Ga2SnI2 [I-4m2, no. 119] was studied in r2SCAN+rVV10, where its net spin moment equals 0.00 Bohr magnetons per atom.

PdTa2Se6 [C2/m, no. 12] was studied in PBEsol, where its net spin moment equals 0.00 Bohr magnetons per atom.

LaIrGa2 [Cmcm, no. 63] was studied in r2SCAN, where its net spin moment equals 0.00 Bohr magnetons per atom.

Within HSE06, Rb2Zn3Te4 [C222, no. 21] is found to have a net spin moment of 0.00 Bohr magnetons per atom.

Within r2SCAN, Li2Te [Pn-3m, no. 224] is found to have a net spin moment of 0.00 Bohr magnetons per atom.

Ni4Be3Si3 [P3m1, no. 156] was studied in r2SCAN, where its net spin moment equals 0.00 Bohr magnetons per atom.

Within r2SCAN, URh2Pd [P4/mmm] is found to have a net spin moment of 0.17 Bohr magnetons per atom.

Within PBEsol, YThSe2 [R-3m, no. 166] is found to have a net spin moment of 0.00 Bohr magnetons per atom.

BaPt2P4 [I4/mmm, no. 139] was studied in r2SCAN, where its net spin moment equals 0.00 Bohr magnetons per atom.

Within r2SCAN, Ca3CoGaO6 [R-3c] is found to have a net spin moment of 0.00 Bohr magnetons per atom.

ZnSnS2 [P3m1, no. 156] was studied in r2SCAN+rVV10, where its net spin moment equals 0.00 Bohr magnetons per atom.

K2Lu3Zn6Ge4 [P-3m1] was studied in PBEsol, where its net spin moment equals 0.00 Bohr magnetons per atom.